Simulation summary

MgRh4Zn2Ge in P4/mmm was studied in r²SCAN, where its DOS within ~0.4 eV of EF equals 0.306 states/eV per atom.
The point defect Mg_{Zr} (7-fold site) in Te4Zr5 in I4/m (on 1 of 15 sublattice sites) was studied in HSE06, where its ΔE_sub equals 1.18 eV.
Ag2AlGaSTe3 in P1 was studied in WC (remark: doubtful: it includes the strain energy of another functional's geometry), where its excess enthalpy over a mechanical mixture of C2 Ag2Ga2STe3 and C2 Ag2Al2STe3 equals 0.382 meV atom⁻¹.
Within r²SCAN, AgPd4Sn(100) in C2/m (4.2-Å-thick slab) is found to have a calculated VBM–CBM gap of 0.00 eV.
Within r²SCAN, the point defect P_{Te} in Sb2Sc3Te in P63/mmc (on 1 of 6 sublattice sites) is found to have a unit cell dimension a of 4.144 angstrom, a unit-cell parameter c of 20.31 angstrom, a mean dopant–neighbour distance over the 6 closest atoms of 2.787 angstrom and a relative change in volume per atom of -1.378 %.
Within r²SCAN, CsO4OsRb(100) in I-4 (6.6-Å-thick slab) is found to have a calculated VBM–CBM gap of 1.50 eV.
Within optB88-vdW, NbPt2Ru in P4/mmm is found to have a DOS within ~0.4 eV of EF of 0.586 states/eV per atom.
Within LDA, Cu2Te3Zr(001) in C2/m (14.3-Å-thick slab) (remark: doubtful: it includes the strain energy of another functional's geometry) is found to have a surface formation energy of 0.42 J/m^2.
Within DD-RSH-CAM, the point defect Co_{Al} in CNAS (Al3Ca3NbO14Si2) (on 1 of 6 sublattice sites) is found to have a calculated widest band gap in the vicinity of the Fermi level of 7.332 eV, a calculated ε(lowest unoccupied) − ε(highest occupied) of 7.332 eV, a net magnetic moment of the simulation cell (spin only) of 4 Bohr magnetons and a highest spin moment of any atom of 3.390 Bohr magnetons.
The point defect V_{In}^{0} in Cu3In2 in P-3m1 (45-atom supercell, Cu-rich conditions) was studied in HSE06 (remark: doubtful: it includes the strain energy of another functional's geometry), where its defect formation enthalpy ΔHf equals 1.13 eV.
Within AM05, a (001) film of SrCa4Au2 (about 8 Å thick (on the ordered crystal's own axes), with Mg for the outermost Ca) is found to have a vacuum work function of 1.87 eV.
Sc3HfTi4N8 in C2/m was studied in SevenNet-0 (machine-learned potential), where its volume per atom equals 10.6 Å³ per atom.
Within r2SCAN+SOC, the point defect He_{i}^{0} in Cl6NbRb2 in Fm-3m (simulation box of 36 atoms) is found to have a DOS within ~0.4 eV of EF of 0.761 states/eV per atom.
Within WC, the point defect Ni_{Pt}^{0} (site 1 of 3) in Cu6NiPt5 in Immm (36-atom supercell, elemental reference states) (remark: doubtful: it includes the strain energy of another functional's geometry) is found to have a defect formation enthalpy ΔHf of 0.36 eV.
The point defect Pb_{In} (10-fold site) in In5Ni in I4/mcm (on 1 of 20 sublattice sites) was studied in r²SCAN, where its unit cell dimension a equals 7.041 angstrom, its unit-cell parameter c equals 10.90 angstrom, its mean dopant–neighbour distance over the 10 closest atoms equals 3.085 angstrom and its relative change in volume per atom equals 1.603 %.
The point defect Pb_{Bi} (8-fold site) in Bi3BrO4 in P4/mmm (on 1 of 12 sublattice sites) was studied in evGW@r2SCAN (remark: doubtful), where its calculated widest band gap in the vicinity of the Fermi level equals 1.315 eV.
Within HSE12s, TaW5(100) in C2/m (9.5-Å-thick slab) is found to have a DOS within ~0.2 eV of EF of 0.593 states/eV per atom.
The point defect Co_{Ru} in AsMgRu in P4/nmm (on 1 of 8 sublattice sites) was studied in PBEsol+DMFT, where its largest long-lived d-shell local moment in the paramagnetic state equals 0.190 Bohr magnetons and its largest instantaneous d-shell moment m_inst equals 1.417 Bohr magnetons.
CaGa2Sr(110) in Amm2 (9.1-Å-thick slab) was studied in MS-PBEl, where its DOS within ~0.2 eV of EF equals 0.624 states/eV per atom.
Within AM05, the point defect P_{O} (4-fold site) in Ca2O4Sn in Pbam (on 1 of 16 sublattice sites) (remark: doubtful: it includes the strain energy of another functional's geometry) is found to have a ΔE_sub of 6.22 eV.
The point defect V_{Si}^{0} (site 1 of 2) in O8Si3Ti in C2 (simulation box of 24 atoms) was studied in r²SCAN, where its calculated widest band gap in the vicinity of the Fermi level equals 2.437 eV and its calculated ε(lowest unoccupied) − ε(highest occupied) equals 1.246 eV.
Within HSE06, arsenopyrite-type AsFeSe(001) (10.8-Å-thick slab) is found to have a VBM depth below vacuum of 5.63 eV.
The point defect Y_{Sc} (site 1 of 3) in MnS6Sc3 in R3 (on 1 of 9 sublattice sites) was studied in PBEsol+DMFT, where its largest long-lived d-shell local moment in the paramagnetic state equals 4.244 Bohr magnetons and its largest instantaneous d-shell moment m_inst equals 4.323 Bohr magnetons.
BNi2 in Pnma was studied in r²SCAN, where its unit cell dimension a equals 5.204 angstrom, its unit cell dimension b equals 3.202 angstrom, its unit-cell parameter c equals 6.239 angstrom, its ρ_calc equals 8.191 g/cm³, its mean nearest-neighbour distance equals 2.072 angstrom and its shortest interatomic distance equals 2.023 angstrom. Experimentally, BNi2 (CuAl2 type, I4/mcm) has a density of 7.9 g/cm³.